Simulation summary

compound  symmetry  method  remark  ΔE_mix vs. Pnma ScAsTe and Pnma LaAsTe [meV per atom]
As₄La₃ScTe₄  No. 6  WC  doubtful: it includes the strain energy of another functional's geometry  19.62